Computed values

Crystal; System; Method; Remark; Result
hydroxylated monoclinic HfO2(-111), with 2.3 terminal OH and 2.3 bridging OH per nm²; "surface Hf atom (bonded to 6 O, and to Ru of the adsorbate; 1.9 Å below the adsorbate-free surface's top heavy atom) beside the adsorbed product of the step O-H* + Ru(EtCp)2 → O-Ru(EtCp)* + EtCpH, coverage 0.76 per nm²"; PBEsol ΔSCF on r2SCAN+rVV10 geometries; "its lab check passed, but had no case like this; the product may have lower forms; less sure for a transition metal in a compound"; E_B(Hf 4f7/2) − E_B(substrate Hf 4f7/2) -0.32 eV
amorphous SiO2 surface at a coverage of 4.1 Si-CH3 groups per nm²; "Hf atom (in a molecule with no bond to the surface; bonded to O and 11 C) of intact adsorbed Hf(MeCp)2Me(OMe), coverage 0.69 per nm²"; PBEsol ΔSCF on r2SCAN+rVV10 geometries; "not checked against measurements; one small patch, and a learned potential made the glass; less sure for a transition metal in a compound"; core-level Hf 4f7/2 binding-energy shift (relative to Hf bonded to O and 11 C in gaseous Hf(MeCp)2Me(OMe)) -0.77 eV